Simulation summary

| formula | space group | system | functional | result |
|---|---|---|---|---|
| bismuth nickel manganese oxide (10-1) | P21/c | top layer a half layer of O, then a half layer of O, O, Bi2NiMn, O, 2 O, 2 O and O | r2SCAN+U | Δz of surface O (positive away from the slab center) -0.20 Å |
| Sn2 Ta1 (001) | Fddd | top layer a half layer of Sn, then Sn | DFT-r2SCAN | Δz of surface Sn (positive away from the slab center) -0.48 Å |
| Ag2 Cd1 Ge1 S4 (001) | I-42m | top layer a half layer of Ag, then 2 S | DFT-r2SCAN | Δz of surface Ag (positive away from the slab center) -1.14 Å |
| CCPS (001) | P21/c | top layer 6 S, then Cu | r2SCAN+rVV10 | Δz of surface S (positive away from the slab center) 0.01 Å |
| La1 Sb1 Sc1 (001) | I4/mmm | top layer La, then Sb | r2SCAN+rVV10 | Δz of surface La (positive away from the slab center) -0.20 Å |
| Ca1 Sn1 (001) | Cmcm | top layer Ca1 Sn1, then Ca1 Sn1 | DFT-r2SCAN | Δz of surface Ca (positive away from the slab center) 0.17 Å; Δz of surface Sn (positive away from the slab center) 0.27 Å |
| MnSc2TeO8 | Cmmm | (021) surface, ending in half a plane of O over half a plane of TeO2, half a plane of O and Sc | r2SCAN+U | Δz of surface O (positive away from the slab center) -0.10 Å |
| C12H8FeN10 | C2/m | (100) surface, ending in H over H, C, C, CH, N and C | r2SCAN+rVV10 | Δz of surface H (positive away from the slab center) -0.14 Å |
| Cu2 Mo1 O4 (001) | Fddd | top layer Cu, then 2 O | DFT-r2SCAN | Δz of surface Cu (positive away from the slab center) -0.09 Å |
| Ti2Cu3 | P4/nmm | (101) surface, ending in half a plane of Cu over TiCu | DFT-r2SCAN | Δz of surface Cu (positive away from the slab center) -0.13 Å |
| Cr2TiTe6 | C2/m | (20-1) surface, ending in 2 Te over Te | r2SCAN+rVV10 | Δz of surface Te (positive away from the slab center) 0.04 Å |
| Ce2 N2 Se1 (10-10) | P-3m1 | top layer a half layer of Se, then CeN | DFT-r2SCAN | Δz of surface Se (positive away from the slab center) 0.06 Å |